{"compound": "Ru(C2H5)(ads) → Ru(ads) + C2H5(ads) on Ru(0001)", "method": "non-spin-polarized r2SCAN+rVV10//rev-vdW-DF2 in VASP", "remark": "the same calculation in rev-vdW-DF2 missed its lab check; these minima needn't be the lowest", "ETS − E_min, with min the local minimum just before the transition state [eV]": 0.325, "reverse Ea from the product-side minimum next to the TS [eV]": 0.080}
{"compound": "amorphous InGaZnO_x (In/Ga/Zn molar ratio 3/1/2)", "system": "metal atom (of those within 4 Å) whose 1s level changes most at interstitial H (charge +1)", "method": "r²SCAN", "remark": "such values missed their lab check; a learned potential made the glass; some sites include a lasting rearrangement of the glass", "mean absolute ⁶⁷Zn quadrupolar coupling constant C_Q over 6 sites where that atom is Zn [MHz]": 24.4, "smallest absolute ⁶⁷Zn quadrupole coupling constant C_Q among 6 sites occupied by Zn [MHz]": 19.9, "⁶⁷Zn C_Q magnitude (max of 6 Zn sites) [MHz]": 27.6, "1σ dispersion in the magnitude of C_Q (e²qQ/h) for ⁶⁷Zn over 6 zinc sites [MHz]": 3.5}
{"compound": "reaction Co(iPr-amd)* → Co* + iPr-amd* on Co/Si-terminated CoSi(100)", "system": "iPr-amd: N,N'-diisopropylacetamidinate", "method": "harmonic transition-state theory on r2SCAN+rVV10//rev-vdW-DF2", "remark": "the same calculation in rev-vdW-DF2 missed its lab check on barriers; the energy of spin polarization is rev-vdW-DF2's; may be too high, as its change with spin is borrowed; DFT didn't follow the whole path; the slab's lower magnetic state isn't used", "log10 of the forward rate coefficient in s⁻¹ at 200 °C": -4.0, "log10 of the forward rate coefficient in s⁻¹ at 300 °C": -1.0, "log10 of the forward rate coefficient in s⁻¹ at 400 °C": 1.2, "log10 kb (s⁻¹ per site, unit coverages) at 300 °C": 3.4}
{"compound": "α-alumina", "space_group": "R-3c", "system": "calcium-on-aluminum substitution, most favourable atomic arrangement for each defect charge", "method": "DD-r2SCAN", "remark": "not checked against measurements", "relaxation volume (charge state +1, electron reservoir at the VBM) [Å³]": 13.3, "Ω_rel for q = +1 with EF at the conduction-band minimum [Å³]": 21.3}
{"compound": "amorphous InGaZnO_x (In/Ga/Zn molar ratio 1/2/1)", "system": "H atom (neighbours Zn at 1.86 Å (which has 3 O), In at 2.09 Å (5 O); nearest O at 2.67 and 2.71 Å; H at 0.930 Å) at an O vacancy holding two H (charge +1; as H2; the missing O was bonded to 2 In, 1 Ga and 1 Zn; nearest metals Zn at 2.3 Å, In at 2.3 Å, In at 2.5 Å, Ga at 2.5 Å and In at 3.3 Å)", "method": "r²SCAN", "remark": "a learned potential made the glass; this form is never the stable one in HSE06", "s-orbital spin population in the atom's PAW sphere [electrons]": 0.055}
{"compound": "hydroxylated anatase TiO2(001), with 4.7 terminal OH per nm²", "system": "etch step *Ti + *OH + HF(g) + H2O(g) → *Ti-F + H2O(g) + H2O(g) (HF turning OH into H2O, with H2O as the proton's relay), 1.28 nm² cell", "method": "transition-state theory on rev-vdW-DF2//r2SCAN+rVV10", "remark": "not checked against measurements; the products lie above the transition state", "log10 of the surface reaction rate constant in s⁻¹ at 25 °C, from the adsorbed state": 2.1, "log10 of the surface reaction rate constant in s⁻¹ at 250 °C, from the adsorbed state": 6.5, "log10 of the surface reaction rate constant in s⁻¹ at 600 °C, from the adsorbed state": 8.8}
{"compound": "wurtzite zinc oxide", "system": "copper-on-zinc substitution complexed with a vacancy on the oxygen sublattice, charge state +1", "method": "r²SCAN", "remark": "such values missed their lab check", "oxygen 1s initial-state core-level shift (CLS) in binding energy with respect to the pristine crystal, for the one atom with the lower value among 2 inequivalent types 2.4 Å from the center of the defect [eV]": -0.08, "O 1s BE(defective) − BE(pristine), initial state only, 2-atom mean for the higher-valued of 2 kinds of site at 2.4 Å from the defect centre [eV]": 0.33, "O 1s binding energy shift relative to defect-free bulk in the initial-state approximation (single atom 3.0 Å from the defect centre) [eV]": 0.57, "O 1s binding energy shift relative to defect-free bulk in the initial-state approximation (single atom 3.5 Å from the defect centre) [eV]": 0.64, "O 1s ΔBE (initial state, defective minus perfect crystal, 2-atom average at 3.9 Å from the defect center) [eV]": 0.66, "O 1s ΔBE (initial state, defective minus perfect crystal, 2-atom average at 4.3 Å from the defect center) [eV]": 0.67}
{"compound": "8-formula-unit anatase TiO2 cell containing 1 Nd_Ti and 1 F_O", "system": "stress-free, lowest-energy arrangement identified", "method": "LDA", "remark": "the same calculation in r2SCAN+rVV10 missed its lab check; the rutile cell is partly reconstructed; these methods wrongly put other TiO2 phases below rutile", "relative phase energy E − E(rutile) [meV per formula unit]": -81.7}
{"compound": "gaseous SMe", "system": "name: methanethiyl radical", "method": "binary-encounter-Bethe (BEB) theory on Hartree-Fock orbitals with an ωB97M-V threshold", "remark": "not checked against measurements", "total ionization cross section at an incident electron energy of 70 eV [Å²]": 6.60, "total ionization cross section at an incident electron energy of 100 eV [Å²]": 6.26, "total ionization cross section at an incident electron energy of 200 eV [Å²]": 4.78, "total ionization cross section at an incident electron energy of 500 eV [Å²]": 2.72, "total ionization cross section at an incident electron energy of 1000 eV [Å²]": 1.62}
{"compound": "one F atom replacing one O atom in a-InGaZnO4 at a reduced density of 5.53 g/cm³", "system": "O site with Ga, Zn and In neighbors at 1.81, 1.92 and 2.13 Å in the pristine host, Fermi level at the CBM, relative to ½F2 and ½O2", "method": "DD-PBE0", "remark": "a learned potential made the glass; not checked against measurements; one site in one model", "energy of formation for charge state +1 [eV]": 0.08, "energy of formation for charge state -1 [eV]": -0.22}
{"compound": "the (501)[010] symmetric tilt grain boundary in θ-CuAl2", "method": "GGA-PBEsol", "remark": "not checked against measurements", "excess energy of the grain boundary per unit area [J/m2]": 0.465}
{"compound": "wz-Al0.67Sc0.33N with a cation-site Y concentration of 2.08%", "system": "σ = 0, monodomain, single SQS configuration, Al31Sc16YN48", "method": "GGA-PBEsol", "remark": "not checked against measurements", "piezoelectric stress coefficient e33 [C/m2]": 2.73, "piezoelectric stress coefficient e31 [C/m2]": -0.76, "piezoelectric stress coefficient e15 [C/m2]": -0.26, "piezoelectric modulus e31,f of a laterally clamped film [C/m2]": -2.77}
{"compound": "nickel monoaluminide (NiAl)", "space_group": "Pm-3m", "system": "substrate-free layer, 0.74 nm thick, parallel to the (111) plane, 9-atomic-layer slab, Al termination on both surfaces, ordered H overlayer adsorbed on the upper one at a coverage of 7.1 atoms/nm², 300 K, current ∥ [10-1]", "method": "RPBE on rescaled r2SCAN geometries", "remark": "not checked against measurements", "ballistic conductance divided by width (Gb/W) [G₀/nm]": 6.71, "ballistic Landauer conductance per cross-sectional area G/A [×10¹⁵ S/m²]": 0.687, "ballistic conductance per unit area relative to bulk": 0.689, "σ/σ_bulk in the constant relaxation time approximation with τ = τ_bulk": 0.632, "ballistic conductance relative to the clean film along the same crystal direction": 0.675}
{"compound": "splitting of surface-bound SiCl3F into surface-bound SiCl2F and one chlorine adatom on the molybdenum/silicon-terminated (110) face of tetragonal MoSi2", "method": "r2SCAN+rVV10//rev-vdW-DF2", "remark": "the same calculation in rev-vdW-DF2 missed its lab check; the saddle has no imaginary mode on a rigid slab; the barrier may be too low, as DFT didn't follow the whole path", "activation energy from the adsorbed reactant [eV]": 0.47, "apparent activation energy relative to the gas-phase reactant [eV]": -1.17}
{"compound": "gaseous TaF5(PMe3)", "system": "name: pentafluoro(trimethylphosphine)tantalum", "method": "B2GP-PLYP-D3(BJ)//ωB97X-D3(BJ)", "remark": "not checked against measurements", "vertical IE [eV]": 10.25, "adiabatic ionization potential (cation consists of loosely bound fragments) [eV]": 8.76, "adiabatic electron affinity EA_ad [eV]": 0.49, "anion VDE [eV]": 1.23}
{"compound": "freestanding (100)-oriented monoclinic Hf0.5Zr0.5O2 (P21/c) thin film with a thickness of 6 cation layers", "system": "alternating Hf and Zr planes, +1.5% biaxial strain, clean surfaces", "method": "LDA on r2SCAN+rVV10 geometries", "remark": "not checked against measurements", "surface formation energy (mean of both faces, relative to the equally strained crystal) [J/m2]": 1.85, "formation energy from unstrained monoclinic (P21/c) bulk [meV per cation]": 583.9, "excess energy of the equally strained parent bulk over the zero-strain bulk monoclinic polymorph (P21/c) [meV per cation]": 38.6, "abs. face-to-face vacuum-level offset [eV]": 0.00}